First-principles data

- Ru9Ni [P-6m2], under biaxial strain of -2.4% in the (0001) plane: GFN1-xTB (tight binding) energy relative to the unstrained cell 23.73 meV/atom, mean in-plane stress, positive in tension -12.28 GPa
- Ga4Al2PSb5 [R3], under biaxial strain of -3% in the (10-10) plane: PBEsol energy relative to the unstrained cell 17.81 meV/atom, mean in-plane stress, positive in tension -3.473 GPa
- Li2MnCl4 [I-42m], (001) plane strained biaxially by +2.4%, remaining dimensions unchanged: MACE-MPA-0 (machine-learned potential) energy relative to the unstrained cell 2.146 meV/atom, mean in-plane stress, positive in tension 0.533 GPa
- Sc3Ni2Ag [P4/mmm], under biaxial strain of -2.4% in the (100) plane: r2SCAN (remark: doubtful) energy relative to the unstrained cell 8.675 meV/atom